Calculated properties

Compound; Symmetry; Case; Theory; Result
sodium calcium lanthanum bromide (NaCaLaBr6); P312; -; AM05; lowest optical phonon frequency at Γ (imaginary shown as negative) 20.78 cm-1
hcp Hf; P63/mmc; -; DFT-r2SCAN; lowest optical phonon frequency at Γ (imaginary shown as negative) 87.49 cm-1
lutetium aluminum hafnium oxide (LuAlHfO5); Amm2; -; MACE-MPA-0 (machine-learned potential); lowest optical phonon frequency at Γ (imaginary shown as negative) -69.98 cm-1
Na2ZnHfO4; C2/m; +1.2% shear strain between [010] and [100]; DFT-r2SCAN; lowest optical phonon frequency at Γ (imaginary shown as negative) 108.0 cm-1
yttrium titanium aluminum oxide (Y2TiAlO6); P4/mmm; -; SevenNet-l3i5 (machine-learned potential); lowest optical phonon frequency at Γ (imaginary shown as negative) -130.0 cm-1
Ag2FeNi3O8; R-3m; -; MACE-MPA-0 (machine-learned potential); lowest optical phonon frequency at Γ (imaginary shown as negative) 62.98 cm-1
AuCu3-type LaPd3; -; (001) biaxial strain, ε = -2%; DFT-PBE; lowest optical phonon frequency at Γ (imaginary shown as negative) 87.99 cm-1
Sn2SSe; R-3m; keeping the Pb2SSe lattice; DFT (LDA); lowest optical phonon frequency at Γ (imaginary shown as negative) -61.83 cm-1
Ge2HfZrO6; P4/mmm; -; MACE-MPA-0 (machine-learned potential); lowest optical phonon frequency at Γ (imaginary shown as negative) -253.1 cm-1
NbMo3N4; P-3m1; -; PET-MAD-S 1.6 (machine-learned potential); lowest optical phonon frequency at Γ (imaginary shown as negative) 70.85 cm-1
yttrium tantalum oxide (YTaO4); I-4m2; -; DFT (LDA); "lowest optical phonon frequency at Γ (imaginary shown as negative) 49.83 cm-1; average high-frequency dielectric constant 4.526; long-wavelength index of refraction (isotropic average) 2.127; birefringence Δn (ne − no) -0.109"
TlBr; -; sheet, +1.6% biaxial strain in its plane; DFT (LDA); lowest optical phonon frequency at Γ (imaginary shown as negative) 22.43 cm-1
antiperovskite La3InN; Pm-3m; -; DFT-r2SCAN; lowest optical phonon frequency at Γ (imaginary shown as negative) 81.53 cm-1
HfZrS2Se2; P-3m1; -; DFT (LDA); lowest optical phonon frequency at Γ (imaginary shown as negative) 32.54 cm-1
yttrium iron oxide (YFeO3); Pm-3m; -; PET-OMat-S (machine-learned potential); lowest optical phonon frequency at Γ (imaginary shown as negative) -179.9 cm-1
tungsten molybdenum oxide (WMoO6); P4/mmm; -; PET-OMAD-S (machine-learned potential); lowest optical phonon frequency at Γ (imaginary shown as negative) -289.8 cm-1
YSeH; P-6m2; -2.4% uniaxial strain along [11-20]; DFT (LDA); lowest optical phonon frequency at Γ (imaginary shown as negative) 196.4 cm-1
Ge2SSe; -; sheet, +2% biaxial strain in its plane; DFT-PBEsol; lowest optical phonon frequency at Γ (imaginary shown as negative) 74.32 cm-1
Al4Sb3As; Amm2; -; DFT-PBE; lowest optical phonon frequency at Γ (imaginary shown as negative) 50.63 cm-1
Nb4CN3; P-3m1; -; PET-MAD-S 1.6 (machine-learned potential); lowest optical phonon frequency at Γ (imaginary shown as negative) 120.8 cm-1
rutile SnO2; -; -; PET-OMat-S (machine-learned potential); lowest optical phonon frequency at Γ (imaginary shown as negative) 26.06 cm-1
GeSiO4; F-43m; keeping the HfSiO4 lattice; PET-OMat-S (machine-learned potential); lowest optical phonon frequency at Γ (imaginary shown as negative) 154.6 cm-1
1T-TiSe2; P-3m1; +2% biaxial strain in the (0001) plane; r2SCAN+D3(BJ); lowest optical phonon frequency at Γ (imaginary shown as negative) 126.9 cm-1
strontium cadmium arsenide (SrCd2As2); P-3m1; keeping the SrCd2Sb2 lattice; SevenNet-0 (machine-learned potential); lowest optical phonon frequency at Γ (imaginary shown as negative) 36.33 cm-1